Computed values

r2SCAN meta-GGA gives a Ga atom (bonded to 4 O; 2.78 Å from the defect) at interstitial H (charge -1; as a hydroxyl; nearest metals Ga at 2.5 Å, Ga at 2.5 Å, Ga at 2.8 Å, Ga at 2.9 Å and In at 3.0 Å) in non-crystalline InGaZnO4 (remark: such values missed their lab check; a learned potential made the glass; metals trap two of the electrons, and in HSE06 such forms are almost never as stable as charge +1; includes a lasting rearrangement of the glass) a quadrupole coupling C_Q of ⁷¹Ga of 16.4 MHz and a field-gradient asymmetry η of 0.30.